{"compound": "monoclinic FOSc", "method": "HSE06 with independent particles, at 193 nm", "birefringence at 193 nm, if that lies below the direct gap, on HSE06's bands": 0.368, "refractive index at 193 nm, if that lies below the direct gap, on HSE06's bands": 2.21}
{"compound": "aragonite-type BLaO₃", "method": "HSE06 with independent particles, at 193 nm", "birefringence at 193 nm, if that lies below the direct gap, on HSE06's bands": 0.135, "refractive index at 193 nm, if that lies below the direct gap, on HSE06's bands": 2.12}